Calculated properties

At the SOGGA level, Ta substituting for Nb (site 1 of 2) in Hf2Nb3C5 (space group C2/m) (1 in 9) (remark: doubtful: it includes the strain energy of another functional's geometry) shows a ΔE_sub of -0.17 eV. At the PBEsol+DMFT level, the (001) surface of CuZrF6 (space group C2/m) (12.4 Å film) shows a long-time d-shell moment in the paramagnet (maximum over sites) of 0.975 μB and a maximum short-time (τ = 0) d-shell moment of 0.990 μB. At the HSE06 level, C5 Nb2 Si3 (space group P3m1) shows a formation energy from the elements of 0.04 eV atom⁻¹. According to HSE06, the (11-20) surface of MgMoN2 (space group P63/mmc) (7.2 Å film) (remark: doubtful: it includes the strain energy of another functional's geometry) has an E_surf of 3.37 J/m2. According to PBEsol+DMFT, Co1 Ni3 Pt2(11-20) surface (space group P3m1) (3.9 Å film) has a theoretical band gap Eg of 0.00 eV. According to LDA, a neutral Zn vacancy (site 2 of 2) in Mg2Zn2STe3 (space group Pm) (32-atom cell) (remark: doubtful: the moment doesn't fit the electron count, so bands are partly filled on this k-mesh) has a total spin magnetic moment of the cell of 1.017 μB and a largest atomic spin magnetic moment of 0.210 μB. As measured, Sc2O3 (Ia-3) has a formation enthalpy of -1908 kJ/mol (cubic, 298 K). At the HSE06 level, cubic Sc2O3 (space group Ia-3) shows a formation energy from the elements of -3.76 eV atom⁻¹. At the PBEsol level, La4CSe3 (space group P2/c) shows a Debye temperature from elastic wave velocities of 283.9 K. At the PET-OMAD-S (machine-learned potential) level, Al2 Mo1 Ti2 (space group P-1) shows a volume of 15.6 Å^3/atom. According to HSE06, a (11-20) film of lithium bromide (about 8 Å thick) has a theoretical smallest valence-to-conduction band gap at the same k-point of 6.156 eV. According to HSE06, Hf_Mg in Ge1 La2 Mg1 O6 (space group R-3) (1 in 4) (remark: doubtful: it includes the strain energy of another functional's geometry) has a ΔE_sub of 3.40 eV. At the PBEsol level, a (010) film of Pd6 Y1 Zn5 (about 12 Å thick ({110} on the underlying tetragonal axes)) shows an electronic density of states near the Fermi level (within about 0.2 eV) of 0.429 states/eV per atom. At the optB86b-vdW level, Pb_Al in Al2 Co2 Si1 (space group P-3m1) (1 in 12) shows an electronic density of states near the Fermi level (within about 0.4 eV) of 0.573 states/eV per atom. According to PET-OMat-S (machine-learned potential), neutral V_Zn in Ge7 Ti4 Zn1 (space group I-4m2) (48-atom cell, from the pure elements) has a defect formation enthalpy ΔHf of 1.02 eV. According to vdW-DF-C09, neutral Ge_Se (3-fold site) in Ge1 Pd4 Se8 (space group I-4m2) (26-atom cell) has an electronic density of states near the Fermi level (within about 0.4 eV) of 0.471 states/eV per atom. According to PBEsol, a neutral Se interstitial in Sb2SeTe2 (space group Pnma) (40-atom cell, from the pure elements) has a defect formation enthalpy ΔHf of 0.40 eV. According to PET-OMAD-S (machine-learned potential), C2 Ga1 Nb4 P1(11-20) surface (space group P-6m2) (8.0 Å film) has an E_surf of 2.54 J/m2. According to PBEsol, Ag1 As2 In1 (space group P-1) has a cell parameter a of 3.643 Å, a lattice parameter b of 4.312 Å, a unit-cell parameter c of 6.128 Å, a crystal density of 7.123 g/cm3, a mean distance to the closest neighbouring atom of 2.588 Å and an average distance d_avg from Ag to the 6 nearest atoms of 2.736 Å. At the HSE06 level, neutral N_C in Al4 C1 N2 O1 (space group I-42m) (40-atom cell) shows a theoretical max. energy gap near EF of 2.979 eV and a theoretical occupied-unoccupied gap of 0.000 eV. At the HSE06 level, In_Sb (site 1 of 2) in Bi2 Sb3 Te1 Y6 (space group P-1) (1 in 9) shows a ΔE_sub of 2.32 eV. At the r²SCAN+SOC level, Be1 Cd1 Se2 (space group Pmn2_1) (remark: doubtful: it includes the strain energy of another functional's geometry) shows a formation energy from the elements of -0.79 eV atom⁻¹. At the r2SCAN level, the (11-20) surface of NiAuSnSb (space group P3m1) (8.2 Å film) shows a mean distance to the closest neighbouring atom of 2.572 Å, a film thickness t from the outermost nuclear positions of 6.324 Å and a min. internuclear distance of 2.492 Å. According to DSH, Pb_Nb in layered lithium niobite (1 in 8) (remark: doubtful) has a theoretical max. energy gap near EF of 0.520 eV. At the SevenNet-0 (machine-learned potential) level, Zn_Ni in Ca4 Ni1 (space group R-3m) (1 in 7) shows a ΔE_sub of 0.17 eV. According to PET-MAD-S 1.6 (machine-learned potential), neutral Te_i in Ge6 S1 Se4 Te1 (space group P1) (24-atom cell, from the pure elements) has a defect formation enthalpy ΔHf of 1.60 eV. According to PBEsol+SOC, neutral V_Mn in Ca3 Mn1 Ni1 O6 (space group R-3c) (44-atom cell) (remark: not the ground state; doubtful: the moment doesn't fit the electron count, so bands are partly filled on this k-mesh) has a total spin magnetic moment of the cell of 14.28 μB, a largest atomic spin magnetic moment of 2.501 μB and a maximum magnitude of the site-projected orbital moment of 0.104 μB. According to r2SCAN, As1 Cu5 Pt6(001) surface (space group Immm) (5.9 Å film) (remark: doubtful) has an electronic density of states near the Fermi level (within about 0.2 eV) of 0.503 states/eV per atom. At the r²SCAN+D3(BJ) level, Hf1 Pt1 Se3 Te1 (space group Pm) shows an average distance d_avg from Pt to the 6 nearest atoms of 2.599 Å. In experiments on bulk PbSe (rocksalt, Fm-3m), the smallest direct gap is 0.29 eV (300 K, direct). At the mTASK level, lead(II) selenide(11-20) surface (space group P6_3/mmc) (8.4 Å film) shows a theoretical smallest valence-to-conduction band gap at the same k-point of 2.100 eV. According to HSE06+D3(BJ), Ir1 O6 Pt1 Sn1 (space group Cm) (remark: doubtful: a missing or small moment may come from starting with too little spin, or none) has a theoretical band gap Eg of 0.00 eV. At the PBEsol level, As_O (4-fold site) in alpha-zinc orthovanadate (1 in 16) shows a cell parameter a of 6.219 Å, a lattice parameter b of 11.84 Å, a unit-cell parameter c of 8.397 Å, an average of the 4 shortest interatomic distances from the doping site of 2.417 Å and an atomic volume change ΔΩ/Ω0 of 7.776 %. At the PBEsol level, O6 Sn1 Sr2 Ti1 (space group Fm-3m) shows a formation energy from the elements of -2.78 eV atom⁻¹.